Simulation summary

orthorhombic AuNi3Sn4 intermetallic (Pmma), with the lattice vectors of AuCu3Sn4; DFT-PBEsol; D(E) averaged from about 0.4 eV below to about 0.4 eV above E_F: 0.528 states/eV per atom